ωB97X-D3(BJ) predicts that gaseous B(OEt)2 (name: diethoxoboron) has a zero point energy (ZPE) of 3.978 eV.

r2SCAN+rVV10 predicts that interstitial Na in monoclinic As2Se3 in P21/c has a nearest-neighbour Na–Se distance, charge state +1 of 2.79 Å.

r2SCAN+rVV10//rev-vdW-DF2 gives CH2C(CH2)CO(a) → CH2CCH2(a) + CO(a) on the ruthenium (10-11) surface (remark: not checked against measurements) a reaction energy for separately adsorbed reactants and products of -0.66 eV.

vdW-DF2 gives HfF4 on TiN(111) with the next N layer replaced by a full layer of O (coverage 1.08 per nm², reacted: split into HfF3 (on O and Ti) and F (on Ti), 1 Hf-F bond opened) (remark: not checked against measurements; an idealized termination; other products may be lower) a reactive adsorption energy E_ads vs. gas-phase adsorbate (more negative = stronger binding) of -1.89 eV.

r2SCAN ΔSCF on r2SCAN+rVV10 geometries gives an Al atom (bonded to 2 C and Cl, and to O of the surface) of intact adsorbed AlMe2Cl on alpha-quartz SiO2(0001) bearing 9.7 geminal silanol groups per square nanometer (at a coverage of 0.70/nm²) (remark: its lab check passed, but had no case like this; its calibration, in a metal, may not carry over) a BE(Al 2p3/2) relative to E_vac of the surface prior to adsorption (single-line experimental calibration) of 78.90 eV.

transition-state theory on r2SCAN+rVV10 gives the reaction [C2H3O2]* + Hf(NMe2)4 → NMe2* + [C2H3O2]Hf(NMe2)3 (Hf(NMe2)4 = tetrakis(dimethylamido)hafnium) at a full inhibitor layer of acetic acid (bound by AcOH + OH* → C2H3O2* + H2O; 3.4 per nm²) on W native oxide, modeled as a-WO3 with 4.1 OH/nm² (1.46 nm² periodic slab, gas held at 10 Pa) (remark: not checked against measurements; from a constrained structure, not a true saddle; may be too low, as electrons probably enter the slab's coarsely sampled conduction band; one patch of a glass that a learned potential made; with estimated vibrations) a log10 of the prefactor of the reaction from the adsorbed state in s⁻¹ at 250 °C of 13.1 and a log10[k(250 °C)/s⁻¹] for the adsorbed precursor state reacting of -4.0.

r2SCAN + Landauer transport predicts that N at the Σ7 (321) symmetric tilt boundary with a [-111] tilt axis in fcc rhodium (interstitial solute, areal density 1.23 nm⁻²) (remark: this method missed its lab check on pure metals' clean boundaries; may not be converged) has a segregation-induced change in GB specific resistance of -0.006 fΩ m², a specific resistance (resistance × area) of 0.497 fΩ m², a ⟨R⟩, average electron reflection probability of 53.5 % and a Landauer G/A of 1.076 ×10¹⁵ S/m².

rev-vdW-DF2 gives CH3C(CH3)N adspecies on the Si termination of TaSi2(10-12) (remark: this method missed its lab check) a formation energy w.r.t. CH4(g) + NH3(g) + H2(g) of 1.42 eV.

DFT (PBEsol) predicts that (11-22)/(11-22) symmetric tilt interface with common [1-100] axis between two grains of hcp Os (remark: the same calculation in r2SCAN missed its lab check) has a σGB (grain boundary energy) of 0.945 J/m².

transition-state theory on PBEsol with r2SCAN+rVV10's prefactor predicts that Ir_1 on Cu(110) (remark: the same calculation in r2SCAN+rVV10 missed its lab check on barriers; the adatom is metastable, as it's lower once it enters or rearranges the surface) has a single-path hopping rate in the second most favourable direction at 25 °C of 3.8e-32 s⁻¹, a single-path hopping rate in the second most favourable direction at 100 °C of 2.7e-23 s⁻¹, a single-path hopping rate in the second most favourable direction at 250 °C of 3.2e-13 s⁻¹ and a single-path hopping rate in the second most favourable direction at 400 °C of 1.3e-07 s⁻¹.

r2SCAN meta-GGA gives an O atom (bonded to 1 In and 2 Ga; 3.42 Å from the defect) at interstitial H (charge -1; as a hydroxyl; nearest metals Ga at 2.5 Å, In at 2.7 Å, Ga at 2.8 Å, In at 3.1 Å and Ga at 3.3 Å) in amorphous In-Ga oxide (In:Ga = 1:1) (remark: such values missed their lab check; a learned potential made the glass; it may ionize in a larger cell; metals trap two of the electrons, and in HSE06 such forms are almost never as stable as charge +1; includes a lasting rearrangement of the glass) a ¹⁷O quadrupolar coupling constant C_Q of 5.69 MHz and an electric field gradient asymmetry parameter of 0.37.

binary-encounter-Bethe (BEB) theory on Hartree-Fock orbitals with an ωB97M-V threshold predicts that gaseous TaOCl3 (name: trichlorooxotantalum) (remark: not checked against measurements; Hartree-Fock's electronic state may differ from DFT's) has a k_ion (Maxwellian electrons, kBT = 2 eV) of 1.5e-16 m³/s, a k_ion (Maxwellian electrons, kBT = 3 eV) of 1.7e-15 m³/s, a k_ion (Maxwellian electrons, kBT = 5 eV) of 1.4e-14 m³/s and a k_ion (Maxwellian electrons, kBT = 10 eV) of 8.4e-14 m³/s.